Calculated properties

monoclinic Bi1 Ge1 Rb2 Sb1 Sn1 (Cm, no. 8)
functional: r²SCAN
isotropic shear modulus μ (Hill approximation): 14.40 GPa
VRH Young's modulus: 36.02 GPa
highest Γ-point phonon frequency of the simulation cell: 194.8 cm^-1
mixing energy relative to Rb2Sn2SbBi and Rb2Ge2SbBi in the P3m1 structure: 8.269 meV/atom
νH: 0.251
vL (polycrystal): 2.919 km/s